DFT results

formula	symmetry	system	functional	result	measured
tetragonal Al₂Zn₂Ca(100) slab	I4/mmm	6.1 Å thick	DFT-r2SCAN	mean distance to the closest neighbouring atom 2.619 Å; film thickness t from the outermost nuclear positions 4.195 Å; closest atom–atom distance 2.404 Å	-
trigonal Sc₂CF₂	P3̄m1	nanosheet, 1-layer slab	r²SCAN+D3(BJ)	valence band maximum below the vacuum level 5.00 eV	-
In5S8	I-4m2	Al substituting for In (4-fold site), 1 in 10	DFT-r2SCAN	substitution energy E_sub -0.92 eV	-
geikielite (magnesium metatitanate)	R3̄	substitutional Hf on the Ti site (Hf_{Ti}), 25% Hf substitution	DFT-HSE06	calculated width of the largest electronic gap close to EF 5.331 eV; calculated energy of the lowest unoccupied state relative to the highest occupied state 5.331 eV	undoped MgTiO3 (geikielite, R-3): band gap 3.7 eV
orthorhombic PdV₇Nb	Imm2	-	DFT-r2SCAN	V/N 13.9 Å3/atom	-
MgLaAg2	P63/mmc	-	DFT-PBEsol	electronic DOS in a window of about ±0.4 eV centered on the Fermi energy 0.711 states/eV per atom	-
Ge6SSe4Te	P3m1	neutral S-on-Se antisite (site 4 of 4), 36-atom cell, from the pure elements	DFT-r2SCAN	defect formation energy 0.01 eV	-
monoclinic ScNbO₄ (scandium niobate)	C2/m	(110)-oriented surface, 11.1 Å thick	WC	valence band maximum below the vacuum level 7.04 eV	-